Simulation summary

crystal  space group  method  result
BeP2N4  I-42d  PBE  formation energy per atom -0.53 eV atom⁻¹
PdPt2Ag  R-3m  r2SCAN  D_calc 16.11 g/cm3; signed distance to the hull of all other phases (positive above) 17 meV atom⁻¹; electronic density of states at the Fermi level N(E_F) 0.90 per eV per atom
SrCaAs  I4/mmm  r2SCAN+rVV10  D_calc 3.79 g/cm3; signed distance to the hull of all other phases (positive above) 5 meV atom⁻¹; cohesive energy 3.57 eV atom⁻¹
RbMnCl4  P-1  r2SCAN+U+rVV10  volume per atom 27.1 A^3/atom